Simulation summary

[r2SCAN] InMg3Ni2Rh2 (Fmmm, no. 69), -1.5% (100) biaxial strain: longest Rh bond length in the first coordination shell = 2.669 Å, lattice strain perpendicular to the (100) planes = 1.612 %